compound, space group, case, method, remark, result
wurtzite GaN, P63mc, "Ni on Ga's site, net spin 3 μB at charge 0 and 2 μB at charge -1", r²SCAN, such values missed their lab check, "energy released on relaxing charge state 0 from the equilibrium geometry of charge state -1 to its own 0.45 eV; mean number of phonons emitted (Huang–Rhys factor) on relaxing in charge state 0 from the charge -1 geometry 7.9; ħΩ (charge 0, 0/-1 configuration coordinate) 48 meV; energy released on relaxing charge state -1 from the equilibrium geometry of charge state 0 to its own 0.46 eV; mean number of phonons emitted (Huang–Rhys factor) on relaxing in charge state -1 from the charge 0 geometry 8.2; ħΩ (charge -1, 0/-1 configuration coordinate) 48 meV"
silicon, -, "Vac_Si–Vac_Si pair, net spin 1 μB at charge -1 and 0 μB at charge -2", r²SCAN, the spin is unsure; may be a broken-symmetry spin state; such values missed their lab check, "energy released on relaxing charge state -1 from the equilibrium geometry of charge state -2 to its own 0.11 eV; mean number of phonons emitted (Huang–Rhys factor) on relaxing in charge state -1 from the charge -2 geometry 9.2; ħΩ (charge -1, -1/-2 configuration coordinate) 11 meV; energy released on relaxing charge state -2 from the equilibrium geometry of charge state -1 to its own 0.13 eV; mean number of phonons emitted (Huang–Rhys factor) on relaxing in charge state -2 from the charge -1 geometry 9.6; ħΩ (charge -2, -1/-2 configuration coordinate) 14 meV"
monoclinic IGZO, P2/m, "S_O defect, with its cations ordered, on the O site with 2 Ga + 2 Zn neighbours at a mean 2.03 Å, net spin 1 μB at charge +1 and 0 μB at charge 0, in a metastable form at charge 0", HISS, one charge is never the lowest (negative U); such values missed their lab check, "energy released on relaxing charge state +1 from the equilibrium geometry of charge state 0 to its own 0.79 eV; mean number of phonons emitted (Huang–Rhys factor) on relaxing in charge state +1 from the charge 0 geometry 24; ħΩ (charge +1, +1/0 configuration coordinate) 26 meV; energy released on relaxing charge state 0 from the equilibrium geometry of charge state +1 to its own 0.93 eV; mean number of phonons emitted (Huang–Rhys factor) on relaxing in charge state 0 from the charge +1 geometry 28; ħΩ (charge 0, +1/0 configuration coordinate) 28 meV"
monoclinic HfO2, P21/c, "Cr on Hf's site, net spin 2 μB at charge 0 and 3 μB at charge -1", HSE, such values missed their lab check, "energy released on relaxing charge state 0 from the equilibrium geometry of charge state -1 to its own 1.05 eV; mean number of phonons emitted (Huang–Rhys factor) on relaxing in charge state 0 from the charge -1 geometry 22; ħΩ (charge 0, 0/-1 configuration coordinate) 41 meV; energy released on relaxing charge state -1 from the equilibrium geometry of charge state 0 to its own 1.25 eV; mean number of phonons emitted (Huang–Rhys factor) on relaxing in charge state -1 from the charge 0 geometry 28; ħΩ (charge -1, 0/-1 configuration coordinate) 40 meV"
beta-Si3N4, P63/m, "interstitial Ag, net spin 1 μB at charge 0 and 0 μB at charge -1", r²SCAN, such values missed their lab check, "energy released on relaxing charge state 0 from the equilibrium geometry of charge state -1 to its own 0.92 eV; mean number of phonons emitted (Huang–Rhys factor) on relaxing in charge state 0 from the charge -1 geometry 16; ħΩ (charge 0, 0/-1 configuration coordinate) 48 meV; energy released on relaxing charge state -1 from the equilibrium geometry of charge state 0 to its own 0.79 eV; mean number of phonons emitted (Huang–Rhys factor) on relaxing in charge state -1 from the charge 0 geometry 14; ħΩ (charge -1, 0/-1 configuration coordinate) 46 meV"
α-quartz SiO2, P3221, "Pt on Si's site, net spin 1 μB at charge -1 and 0 μB at charge -2, in a metastable form at charge -2", HISS, such values missed their lab check, "energy released on relaxing charge state -1 from the equilibrium geometry of charge state -2 to its own 1.09 eV; mean number of phonons emitted (Huang–Rhys factor) on relaxing in charge state -1 from the charge -2 geometry 30; ħΩ (charge -1, -1/-2 configuration coordinate) 28 meV; energy released on relaxing charge state -2 from the equilibrium geometry of charge state -1 to its own 1.15 eV; mean number of phonons emitted (Huang–Rhys factor) on relaxing in charge state -2 from the charge -1 geometry 31; ħΩ (charge -2, -1/-2 configuration coordinate) 29 meV"
4H-silicon carbide, P6_3mc, "In_Si defect, on the hexagonal site of Si, net spin 1 μB at charge 0 and 0 μB at charge -1", HISS, such values missed their lab check, "energy released on relaxing charge state 0 from the equilibrium geometry of charge state -1 to its own 0.34 eV; mean number of phonons emitted (Huang–Rhys factor) on relaxing in charge state 0 from the charge -1 geometry 5.7; ħΩ (charge 0, 0/-1 configuration coordinate) 52 meV; energy released on relaxing charge state -1 from the equilibrium geometry of charge state 0 to its own 0.43 eV; mean number of phonons emitted (Huang–Rhys factor) on relaxing in charge state -1 from the charge 0 geometry 6.4; ħΩ (charge -1, 0/-1 configuration coordinate) 60 meV"